First-principles data

When Pb₆Cd₄Se₄TeS₅ (#6) is calculated with r²SCAN, the density is 7.350 g/cm³, the mean distance to the nearest neighbour is 2.882 Å, the lattice constant a is 7.273 Å, the lattice constant b is 4.175 Å, the lattice constant c is 17.26 Å and the β of the conventional cell is 98.25 °.
We ran r2SCAN+rVV10 on AlB₂N₂As (#42) (remark: doubtful) and found that its mean electron effective mass is 0.34 m_e.
When MgCd₆Te₇ (#160) is calculated with PBEsol, the formation energy is -0.44 eV/atom.
We ran HSE06+D3(BJ) on In₃Te₄ (#166) (-0.8% uniaxial strain along [1-100]) and found that its density of states within about 0.2 eV of the Fermi level is 0.186 states/eV per atom.
We ran MACE-MPA-0 (machine-learned potential) on CuFeBr2I2 (P1) and found that its formation energy is -0.50 eV/atom.
When Mg₂NaAlTe₄ (#121) is calculated with r²SCAN, the hole mass (harmonic mean over directions) is 0.514 m_e.
When Mg₂HgC₃N₆ (#12) is calculated with PET-OMAD-S (machine-learned potential), the volume is 11.7 Å³/atom.
We ran SevenNet-l3i5 (machine-learned potential) on AsAuF₆ (#225) and found that its elastic constant C11 is 22.65 GPa, its elastic constant C12 is 32.78 GPa and its elastic constant C44 is 1.24 GPa.
We ran HSE06 on In₂Ga₃P₅ (#8) and found that its mean distance from the P site to its 4 nearest neighbours is 2.441 Å.
When AsSe (#194) (at 4.5 GPa) is calculated with HSE06+D3(BJ) (remark: doubtful: it includes the strain energy of another functional's geometry), the enthalpy relative to the Cmc21 structure is 419.5 meV/atom.
We ran PBEsol on Fe₉CoPt₂ (#12) (+4.5% biaxial strain in the (001) plane) and found that its lattice constant a is 8.553 Å, its lattice constant b is 6.024 Å, its lattice constant c is 6.289 Å, its density is 10.39 g/cm³, its mean distance to the nearest neighbour is 2.443 Å and its shortest distance from Fe to its first shell of neighbours is 2.388 Å.
When 2H-ScCuO₂ (#194) (+3.6% shear strain between [1-100] and [11-20]) is calculated with r²SCAN, the energy relative to the unstrained cell is 3.931 meV/atom and the shear stress is 2.715 GPa.